First-principles data

gas-phase dissociative electron attachment e⁻ + Ru(allyl)I(CO)3 → Ru(allyl)(CO)3⁻ + I / r2SCAN-D4//ωB97X-D3(BJ) (remark: not checked against measurements) / thermodynamic threshold (T = 0 K) 0.22 eV
gas-phase dissociation ZrF2(NMe2)⁺ → ZrF2 + NMe2⁺ / ωB97M-V//ωB97X-D3(BJ) (remark: not checked against measurements; a ground state's spin is unsure; the ion is taken intact, though it has a lower isomer) / E_diss at 0 K 6.28 eV
antipolar orthorhombic (Pbca) Hf0.5Zr0.5O2 with Be on 6.25% of the cation sites and compensating vacancies on 3.12% of the O sites, stress-free, one quasi-random Hf15Zr15Be2O62 cell / HSE06 on r2SCAN+rVV10 geometries (remark: not checked against measurements) / total energy relative to the ferroelectric orthorhombic phase (Pca21) 9.2 meV per formula unit
rhombohedral phosphorus, r2SCAN structure / DFT-r2SCAN (remark: without dispersion, so weakly bound layers or chains may lie too far apart) / ballistic conductance per unit area across the (0001) plane 0.175 ×10¹⁵ S/m² / ballistic conductance per unit area across the (10-10) plane 0.198 ×10¹⁵ S/m² / ballistic conductance per unit area across the (11-20) plane 0.202 ×10¹⁵ S/m² / ballistic conductance per unit area across the (10-11) plane 0.201 ×10¹⁵ S/m²
electron-attachment-induced fragmentation of vapor-phase GeHF into GeH⁻ and neutral F / PBE0-D3(BJ)//ωB97X-D3(BJ) (remark: not checked against measurements) / thermodynamic threshold (T = 0 K) 3.93 eV
LuSi (lutetium monosilicide) [Cmcm, No. 63], Lu_Si defect / DFT-r2SCAN / relaxation volume in a 192-site supercell 18.4 Å3 / shortest defect–Si distance 2.69 Å / displacement of the Lu defect atom from its site center 0.20 Å / net atomic charge of the Lu defect atom from Bader analysis 0.07 e
amorphous SiO2 with a methylated surface, used as a model of SiOCH, having 2.8 Si-CH3 and 1.4 OH per square nanometer, reaction [C4H9O3P]H* + Ru(EtCp)2 → [C4H9O3P]Ru(EtCp)* + EtCpH (Ru(EtCp)2 = bis(ethylcyclopentadienyl)ruthenium) at a full inhibitor layer of butylphosphonic acid (bound by BuPO3H2 + OH* → PC4H10O3* + H2O; 0.7 per nm²), 1.45 nm² cell / rev-vdW-DF2//r2SCAN+rVV10 (remark: not checked against measurements; one patch of a glass that a learned potential made; the slab may have a lower form) / transition-state energy referenced to the reactants at infinite separation 1.11 eV / activation barrier from the adsorbed state 1.94 eV / ΔEr for forming the adsorbed products from the non-interacting reactants 0.10 eV / reaction energy from the separated reactants to the separated products 1.55 eV
(100)-oriented Si slab with a 2×1 reconstruction and every dimer atom singly terminated by Cl, one impact of a neutral 50 eV Ar atom, incident along the normal, aimed at a point 0.1 Å from the highest atom, which is Cl, on a line that passes 0.10 Å from Cl 1.9 Å above the top and 0.67 Å from Si at the top, slab at 0 K, depths below the host's highest atom, negative above it / r2SCAN molecular dynamics (remark: one trajectory, not a mean) / slab kinetic energy at 508.8 fs 10.71 eV
1.5×10²¹ cm⁻³ C-doped Si3Ge (P-4m2 host, Si-site dopant fraction 4.17%), ordered alloy, periodic array of neutral dopants, site beside 4 Si, at the undoped r2SCAN lattice, site symmetry -42m, no spin-orbit coupling / DFT-r2SCAN (remark: not checked against measurements; another form is close in energy, and other methods may prefer it) / free-carrier-to-dopant ratio n_free/N_dop (carriers in host bands) 0.00
aqueous reaction H2O2 + H14Si9 (SMILES [SiH2]1[SiH]2[SiH2][SiH]3[SiH2][SiH]1[SiH2][SiH]3[SiH2]2) → H2O + H14OSi9 (SMILES O1[SiH]2[SiH2][SiH]3[SiH2][SiH]1[SiH2][SiH]([SiH2]2)[SiH2]3), undissociated molecules at 1 mol/L in pure water, no explicit solvent / LC-ωPBE-D3(BJ)/SMD//B3LYP-D4 (remark: checked against only a few measurements) / reaction free energy at 25 °C -462.5 kJ mol⁻¹
CH3C(CH3)O* + O* → CH3C(CH2)O* + OH* step on the (110) surface of Mo / r2SCAN+rVV10//rev-vdW-DF2 (remark: the same calculation in rev-vdW-DF2 missed its lab check) / activation energy Ea (reference: reactants adsorbed separately) 1.34 eV
As dangling bond backed by one As atom, one Ga atom and one In atom near the Al2O3 interface with the As-terminated (001) face of In0.5Ga0.5As, 1.3 Å into the In0.5Ga0.5As from interface 1, the upper As-terminated (001) face of In0.5Ga0.5As against Al2O3, total charge 0, reaction: As• + H2O → As-OH + H / LC-ωPBE (remark: one path at one site in one model; the released atom ends up bonded, not free; an end point may not be fully relaxed; may include a change elsewhere in the stack; more than one step, with one saddle converged; not checked against measurements) / Ea,rev 1.32 eV